Computed values

Formula  Space group  Case  Functional  Remark  Result
CdMoNbC  P3̄m1  -  PBEsol+DMFT  -  maximum dynamically screened moment of a d shell in the paramagnetic state 0.141 μB; maximum instantaneous local moment of a d shell 1.761 μB; quasiparticle mass enhancement 1.111
MoV₂Se₆  P6̄m2  -1% strain applied along the [112̄0] axis  PBEsol+DMFT  -  maximum dynamically screened moment of a d shell in the paramagnetic state 0.581 μB; maximum instantaneous local moment of a d shell 1.864 μB; quasiparticle mass enhancement 1.616
Mo₂STe₃  P3m1  +3% (0001) biaxial strain  PBEsol+DMFT  -  maximum dynamically screened moment of a d shell in the paramagnetic state 0.136 μB; maximum instantaneous local moment of a d shell 1.808 μB; quasiparticle mass enhancement 1.178
NbGeO4  Cmmm  -2% biaxial strain in the (001) plane  PBEsol+DMFT  -  maximum dynamically screened moment of a d shell in the paramagnetic state 0.172 μB; maximum instantaneous local moment of a d shell 1.435 μB; quasiparticle mass enhancement 1.169
WCo₂Si₃  P4̄m2  -  PBEsol+DMFT  -  maximum dynamically screened moment of a d shell in the paramagnetic state 0.000 μB; maximum instantaneous local moment of a d shell 1.347 μB
ZrV₄  I4/m  -  PBEsol+DMFT  -  maximum dynamically screened moment of a d shell in the paramagnetic state 0.401 μB; maximum instantaneous local moment of a d shell 1.964 μB; quasiparticle mass enhancement 1.353
FeTi2Si2  C2/m  -3% biaxial strain in the (001) plane  PBEsol+DMFT  -  maximum dynamically screened moment of a d shell in the paramagnetic state 0.178 μB; maximum instantaneous local moment of a d shell 1.651 μB; quasiparticle mass enhancement 1.233
RuIrNi4Al2C  P4/mmm  +3.6% uniaxial strain along [110]  PBEsol+DMFT  -  maximum dynamically screened moment of a d shell in the paramagnetic state 0.130 μB; maximum instantaneous local moment of a d shell 1.490 μB; quasiparticle mass enhancement 1.318
TiW2Re4  I4mm  -  PBEsol+DMFT  -  maximum dynamically screened moment of a d shell in the paramagnetic state 0.088 μB; maximum instantaneous local moment of a d shell 1.571 μB; quasiparticle mass enhancement 1.017
PdAuMn  I4mm  -  PBEsol+DMFT  not the ground state  maximum dynamically screened moment of a d shell in the paramagnetic state 3.890 μB; maximum instantaneous local moment of a d shell 3.984 μB
Pd₃Si₄  C2/m  -  PBEsol+DMFT  -  maximum dynamically screened moment of a d shell in the paramagnetic state 0.000 μB; maximum instantaneous local moment of a d shell 0.765 μB; quasiparticle mass enhancement 1.008
Ga₁₂V  Im3̄  -  PBEsol+DMFT  -  maximum dynamically screened moment of a d shell in the paramagnetic state 0.644 μB; maximum instantaneous local moment of a d shell 2.013 μB; quasiparticle mass enhancement 1.258